| compound | symmetry | system | theory | remark | result |
|---|---|---|---|---|---|
| one hydrogen atom at an oxygen vacancy site in amorphous InGaZnO₄ with a low density of 4.75 g/cm³ | - | average of 3 sites, each surrounded by 2 In + 1 Zn | HSE06 | a learned potential made the glass; not checked against measurements; the RPA puts such levels lower in energy; some of its traps are shallow in r2SCAN, and may ionise in a larger cell | transition level (−1/+1) below E_c -0.24 eV; E_C − ε(+1/-1) after any downhill hop in each charge state -0.44 eV |
| solid Co(acac)3 | - | molecular crystal, space group P21/c, 4 formula units per primitive cell | rev-vdW-DF2 | this method missed its lab check on differences between like compounds; melting and decomposition are ignored; this method overstates metal-organics' vapor pressures, on average over tenfold; this functional's sublimation energies depend on the pseudopotentials | common logarithm of the equilibrium vapor pressure in Pa at 25 °C -4.9; common logarithm of the equilibrium vapor pressure in Pa at 100 °C -0.1; common logarithm of the equilibrium vapor pressure in Pa at 150 °C 2.2; common logarithm of the equilibrium vapor pressure in Pa at 200 °C 3.9; T_sub at a vapor pressure of 1 Torr 422 K |
| splitting of Si(OSiH₃)₂(OH)-OSiH₃ (model cluster for SiO₂) at its Si–O bond by the HF₂⁻ anion together with the NH₄⁺ cation in aqueous medium | - | 3 extra explicit H2O, [preassociated etchant] = 1 M, associative mechanism | PBE0-D3(BJ)/SMD//B3LYP-D4 | this method missed its lab check; the change with temperature is unreliable | log10(k_Eyring/s⁻¹) per bond at 80 °C with 1 mol/L pre-associated etchant 2.0 |
| N-doped antipolar Pbca ZrO₂ (3.12% of anion sites) with charge-compensating vacancies on 1.56% of the O sites | - | Zr₃₂O₆₁N₂ cell at its equilibrium lattice parameters | r2SCAN+rVV10 | not checked against measurements | calculated band gap (counting any defect levels) 3.59 eV |
| bcc Mo Σ3 (111)[11̄0] symmetric tilt GB with Ti at the boundary | - | solute concentration per unit boundary area: 1.45 nm⁻² | PBEsol | the same calculation in r2SCAN missed its lab check; the solute's site lies off the boundary plane | impurity segregation energy at its preferred segregation site, relative to its preferred site in bulk molybdenum (negative if bound) 0.18 eV |
| Be-doped rock-salt MgO (2 Be replacing Mg in 16 formula units) | - | single SQS, (111) film under -1% biaxial strain, space group P1, pseudocubic axes a ≤ b ≤ c | PBEsol | the same calculation in PBEsol on the r2SCAN+rVV10 structure missed its lab check | electronic dielectric constant along a 3.19; ε_∞ (E ∥ b) 3.19; high-frequency dielectric constant along c 3.21 |
| amorphous Al2SiO5 | - | one H2O molecule | PBE0-D3(BJ) on r2SCAN+rVV10 geometries | not checked against measurements; a learned potential made the glass; for the intact gas, which may also react with the glass | E_sol (most stable site, vs. free gas, < 0 if bound, median of 5 cells) -1.14 eV |
| tantalum disilicide | P6₂22, No. 180 | Li hopping between interstitial positions | PBEsol on r2SCAN geometries | not checked against measurements | migration energy along [100] 1.36 eV; barrier to long-range 3D migration 1.66 eV; transition-state solution energy of Li, highest saddle, vs. elemental bulk Li 4.03 eV |
| bare copper(111) | - | reaction Hf(NMe2)4 → Hf(NMe2)3* + NMe2* (Hf(NMe2)4 = tetrakis(dimethylamido)hafnium) at a full inhibitor layer of 3-hexyne (bound by hexyne → C6H9* + ½ H2; 2.7 per nm²), less one molecule per cell,, A = 1.48 nm², P = 10 Pa | transition-state theory on r2SCAN+rVV10 | not checked against measurements; an unconfirmed saddle; the inhibitors move aside, over an unknown barrier; the product can fall back, so it assumes a further step that takes 1 s; with estimated vibrations | log10 of the net turnover frequency in s⁻¹ at 150 °C, neglecting competing reactions -21.7; log10 of the net turnover frequency in s⁻¹ at 250 °C, neglecting competing reactions -21.1; log10 of the net turnover frequency in s⁻¹ at 350 °C, neglecting competing reactions -20.6 |
| heavily doped InAs (F-43m) with 3.12% substitution of As by Si ([Si] = 5.6×10²⁰ cm⁻³) | - | periodically repeated neutral impurity, at the pure host's r2SCAN+rVV10 lattice constants, SOC not included | LAK on r2SCAN geometries | not checked against measurements | doping-induced valence band edge shift (aligned at the host cores) 0.096 eV; valence-band-edge spectral weight after doping 95 %; fraction of the valence band edge state on silicon 4.2 %; shift of the conduction band minimum on doping, referenced to the host atomic cores 0.095 eV; Bloch spectral weight of the CB edge 98 %; proportion of the CBM wavefunction residing on Si 1.1 % |
| a-In–Ga–Zn–O with cation ratio In:Ga:Zn = 4:2:3 | - | In atom (neighbours O at 2.08, 2.13, 2.15, 2.24 and 2.26 Å; nearest metal Zn at 3.05 Å; 5.62 Å from the defect) at an O vacancy (charge +1; the missing O was bonded to 2 In and 2 Zn; nearest metals In at 2.0 Å, Zn at 2.2 Å, Zn at 2.6 Å, In at 3.2 Å and In at 3.5 Å) | r²SCAN | not checked against measurements; a learned potential made the glass; it may ionize in a larger cell; this method's Ga and In couplings were 30 to 70% too small in two measured radicals; the isotropic part lacks core polarization; this form is never the stable one in HSE06 | isotropic hyperfine interaction with the indium-115 nucleus 377 MHz; weakest principal hyperfine coupling to the indium-115 nucleus 366 MHz; ¹¹⁵In HFCC (intermediate-magnitude principal component) 368 MHz; principal value of A(¹¹⁵In) with the largest magnitude 396 MHz |
| Ru(cyclo[CCHCHCHCHCH])(chd) adsorbed on Ru(10-11) | - | chd: 1,3-cyclohexadiene | rev-vdW-DF2 | - | shortest ruthenium-ruthenium bond from adsorbate to surface 2.53 angstrom; shortest C–Ru bond length between adsorbate and surface 2.14 angstrom; longest ruthenium-carbon bond length in the adsorbate 2.25 angstrom; length of the longest C-C bond within the adsorbed species 1.54 angstrom |
| TiN | Fm-3m | F trapped at a vacancy of N | r2SCAN+rVV10 on rescaled r2SCAN geometries | not checked against measurements | log₁₀(N_vac/N_host) for a trapped F fraction of 0.5 at T = 100 °C -78.5; log₁₀(N_vac/N_host) for a trapped F fraction of 0.5 at T = 400 °C -43.9; log₁₀(N_vac/N_host) for a trapped F fraction of 0.5 at T = 800 °C -27.9 |
| amorphous SiO2 with 4.1 OH per nm² | - | reaction O-H* + GaMe3 → O-GaMe2* + CH4 (first ligand exchange), 1.45 nm² cell | transition-state theory on HSE06-D3(BJ)//r2SCAN+rVV10 with a CCSD(T) cluster correction | r2SCAN+rVV10 missed its lab check on barriers; one patch of a glass that a learned potential made | base-10 logarithm of the forward reaction rate (s⁻¹ per vacant site) for the gaseous reactant at 1 Torr and 100 °C 4.2; base-10 logarithm of the forward reaction rate (s⁻¹ per vacant site) for the gaseous reactant at 1 Torr and 200 °C 3.4; base-10 logarithm of the forward reaction rate (s⁻¹ per vacant site) for the gaseous reactant at 1 Torr and 300 °C 2.8; base-10 logarithm of the forward reaction rate (s⁻¹ per vacant site) for the gaseous reactant at 1 Torr and 400 °C 2.5; log10 of the rate constant (s⁻¹) for reaction from the adsorbed state at 100 °C 7.1; log10 of the rate constant (s⁻¹) for reaction from the adsorbed state at 200 °C 8.3 |
| carborundum | P6₃mc, No. 186 | double Shockley-type stacking fault (DSSF) with Zhdanov notation (6,2) on (0001), 4H crystal, layers counted towards the silicon face in Zhdanov notation, 3% elongation along the plane normal, stress kept at that value and its work included in the energy | PBEsol on r2SCAN geometries | not checked against measurements | planar fault energy 40.6 mJ/m² |
| polar orthorhombic (Pca21) HfO₂ with Si on 6.25% of the cation sites | - | polar-phase (001) in-plane lattice, ε_∥ = 0%, this phase in its lowest-energy epitaxial orientation, single quasirandom Hf₃₀Si₂O₆₄ supercell | r2SCAN+rVV10 | not checked against measurements | minimum pseudocubic lattice parameter 4.988 angstrom; intermediate edge length of the pseudocubic cell 5.017 angstrom; largest pseudocubic lattice parameter 5.270 angstrom |
| gaseous GaH(NH3) | - | name: amminehydridogallium | B2GP-PLYP-D3(BJ)//ωB97X-D3(BJ) | not checked against measurements; the ion is at best metastable | VDE of the anion (dissociated into weakly bound fragments) 0.22 eV |
| OH/H-terminated Si(100)-(2×1) (one of each per dimer, all OH on the same side of the dimer row) | - | MoO2Cl2 adsorbed on a full inhibitor layer of (dimethylamino)trimethylsilane (bound by SiMe3(NMe2) + H* → SiC3H9* + C2H7N; 3.4 per nm²), less one molecule per cell,, lateral cell area: 1.18 nm² | optB88-vdW//r2SCAN+rVV10 | not checked against measurements | adsorption energy for molecular (undissociated) adsorption, negative if favorable -0.89 eV |
| OH-terminated wz-CoO(0001), 5.7 bridge-bonded OH per nm², a model for cobalt's native oxide | - | reaction O-H* + MoOF4 → O-MoF4(OH)*, A = 1.40 nm², P = 10 Pa | transition-state theory on rev-vdW-DF2//r2SCAN+rVV10 | this method missed its lab check on sticking probabilities; a higher saddle may lie on the way; includes a rearrangement of the surface; its electronic state is in doubt; other bonds change too; the product can fall back, so it assumes a further step that takes 1 s; this method nearly closes the oxide's gap; with estimated vibrations | log10 of the net turnover frequency in s⁻¹ at 150 °C, neglecting competing reactions -11.8; log10 of the net turnover frequency in s⁻¹ at 250 °C, neglecting competing reactions -9.5; log10 of the net turnover frequency in s⁻¹ at 350 °C, neglecting competing reactions -7.9; log10 of the net turnover frequency in s⁻¹ at 450 °C, neglecting competing reactions -6.7 |
| the gas-phase reaction [La(NMe2)3]2 → 2 La(NMe2)3 | - | - | a collision-limit estimate on PBE0-D3(BJ) | not checked against measurements | upper-bound log10 k(p→∞) at 200 °C, with k in s⁻¹ -2.1; upper-bound log10 k(p→∞) at 300 °C, with k in s⁻¹ 1.7; upper-bound log10 k(p→∞) at 400 °C, with k in s⁻¹ 4.3 |
| beta-Si3N4 | P63/m | Si on N's site, charge +2, spin 1/2, on the N site with 3 Si at a mean 1.73 Å, about C1 symmetry, nucleus: Si with 3 N at 1.68 to 1.70 Å and 1 Si at 2.33 Å, 2.33 Å from the atom with the most spin | DD-PBE0 on HSE06 geometries | - | spin density integrated over the atom's Voronoi cell 0.160 electrons |
| SiMe3(OMe) adsorbed on a free monolayer of MoS2 | - | molecular adsorption, coverage 0.72 nm⁻² | rev-vdW-DF2//r2SCAN+rVV10 | not checked against measurements | E_ads (negative for stable adsorption) -0.43 eV |
| tetragonal (P42/nmc) HfO2 with Y on 6.25% of the cation sites and compensating vacancies on 1.56% of the O sites | - | clamped to the polar phase's (001) plane at +1% biaxial strain, in its own lowest orientation, one quasi-random Hf30Y2O63 cell | r2SCAN+rVV10 | this method missed its lab check; the tetragonal cell is distorted, and is tetragonal only on average | ⟨ε^S⟩, static relative permittivity 30.3; static ε^S_33 in the film frame, with the fourfold axis in the film plane 30.3; lowest principal static dielectric constant at constant strain 17.1; intermediate principal clamped static permittivity ε^S 28.0; maximum principal static dielectric constant, strain-clamped 45.9 |
| AlN (wurtzite), Y content 8.33% of cation sites | - | (0001) film, biaxial strain ε = +1%, one quasi-random cation arrangement in an Al₄₄Y₄N₄₈ cell | LDA | the same calculation in HSE06 missed its lab check | calculated band gap (counting any defect levels) 3.67 eV |
| In-Ga-O in the amorphous phase (In:Ga at. ratio 3:1) | - | In atom (bonded to 6 O at 2.08 to 2.32 Å), pristine, quenched model 4 | LAK on r2SCAN geometries | such values missed their lab check, which had only other elements; a learned potential made the glass | ¹¹⁵In quadrupolar coupling constant C_Q -159 MHz |
| a free-standing (110) film of 6 cation layers cut from tetragonal (P42/nmc) ZrO2 | - | indexed on a 3.6 × 3.6 × 5.2 Å cell, with 1 HF taken up on each face per 26 Å² cell | HSE06 on r2SCAN+rVV10 geometries | this method missed its lab check; it may have no barrier to the lower form; sensitive to the arrangement of H; only metastable; the k-mesh can miss a band edge | depth of the bulk valence band maximum below the average of the two surface vacuum levels 8.81 eV |
| amorphous HfO2 between TaN(001) electrodes with 4.8 more O per nm² | - | O atom (bonded to 3 Hf at 2.09 to 2.33 Å and 1 Ta at 2.10 Å; 2.0 Å into the amorphous HfO2 from the electrode's outer plane) in a stack | r2SCAN ΔSCF | atoms' shifts narrowly missed their lab check; one small model of the interface; the stack has a lower, rebuilt form; the shift's zero is unsure by a few tenths of an eV | O 1s binding energy shift relative to the average in amorphous HfO₂ at 3 to 5.5 Å from the metal 0.03 eV |
| Y₂Al | Pnma, No. 62 | r²SCAN meta-GGA geometry, axes labelled c, a, b from longest to shortest | PBEsol + Boltzmann transport with a constant mean free path | the same calculation in r2SCAN missed its lab check | apparent Hall density at T = 295 K based on the magnitude of the average R_H 3.06 ×10²² cm⁻³; μ_H(295 K) per nm of mean free path 0.832 cm² V⁻¹ s⁻¹ |
| Mo substituting for Si at the asymmetric 60° grain boundary (-9 3 4)/(-5 -1 20) in C11b MoSi2 | - | areal antisite concentration of 6.63 nm⁻², lowest-energy geometry obtained | r2SCAN + Landauer transport | this method missed its lab check on pure metals' clean boundaries; includes any change in the boundary's own structure; a lower structure may exist; sensitive to the cell, as the crystal has few channels | RA_doped − RA_clean 16.1 fΩ m² |
| V replacing a host Nb atom at the 180° domain wall lying in the (112̄0) plane of ferroelectric LiNbO₃ (R3c) | - | Y-wall geometry, charge state 0, defect at (0.5, 0.5, 0.5) in the paraelectric parent's rhombohedral setting, one defect per 82 Å² of wall area | HSE06 on r2SCAN+rVV10 geometries | not checked against measurements | barrier to the wall stepping through the defect in the more favorable direction 0.377 eV; activation energy of the single wall step that crosses the defect, taken in the harder direction 0.378 eV; overall DW propagation barrier across the defect site (easier direction) 0.532 eV; overall migration barrier of the domain wall past the defect in the harder direction 0.534 eV; DW migration barrier, defect-free, same wall area 0.219 eV |
| Al2Y | Fd-3m | Y on Al's site | PBEsol + defect scattering theory | not checked against measurements | residual resistivity per atomic percent in the dilute limit 48.8 μΩ cm per at.% |
| gas-phase WF₆ + SiH₃ abstraction product complex before separation into WF₅ and SiH₃F | - | spin multiplicity 2 | PW6B95-D3(BJ)//ωB97X-D3(BJ) | not checked against measurements; strong spin-orbit coupling is left out | relative enthalpy ΔH at 298 K (isolated reactants taken as zero) -182.8 kJ mol⁻¹ |